With r2SCAN meta-GGA, we obtain for NaAgS$_{2}$O$_{3}$·H$_{2}$O (space group No. 7) a m*$_{h}$ (∥ [101]) of 0.88 m_0 and a m*$_{h}$ (∥ [10$\bar{1}$]) of 2.2 m_0.